monoclinic Bi3 Se2 Te2 in C2/m, (401̄) slab; r²SCAN+rVV10; workfunction: 4.2 eV
tetragonal Ta2 W3 in I4/mmm, (107) slab; r²SCAN; workfunction: 4.5 eV
Mg₂Ni₃Si Laves phase, (101̄7) slab, spin-unpolarized; r²SCAN; workfunction: 3.9 eV
Ba2Mg2Al15 in R-3m, (10-11) surface; r²SCAN+rVV10; workfunction: 3.5 eV
tetragonal Co3 Ga16 Y4 in P4/mmm, (111) slab, spin-unpolarized; r²SCAN; workfunction: 3.8 eV
Rh6AgGa5 in Cmmm, (001) surface; r²SCAN; workfunction: 4.2 eV
orthorhombic Ga1 La1 Te2 in Cmcm, (101) slab; r²SCAN+rVV10; workfunction: 3.3 eV
hexagonal C2 Ga1 V3 in P6₃/mmc, (101̄0) slab; r²SCAN; workfunction: 4.2 eV
Nb2IrAl3 in P63/mmc, (21-30) surface; r²SCAN; workfunction: 4.0 eV
umangite (Cu₃Se₂), (102) slab; r²SCAN; workfunction: 5.2 eV
orthorhombic Ca2 Cu2 Ga1 in Immm, (013) slab; r²SCAN; workfunction: 3.3 eV
HfZrCoAs in P21/m, (100) surface; r²SCAN; workfunction: 4.2 eV
hexagonal Mg1 Sn1 Zn1 in P6₃mc, (213̄0) slab; r²SCAN; workfunction: 4.0 eV
orthorhombic Ga5 La1 Ni2 in Immm, (101) slab, spin-unpolarized; r²SCAN; workfunction: 4.7 eV
tetragonal Cd1 La2 Rh2 in P4/mbm, (301) slab; DFT-LDA; workfunction: 3.3 eV
cubic As1 Li1 Rh2 in Fm3̄m, (110) slab; r²SCAN; workfunction: 4.0 eV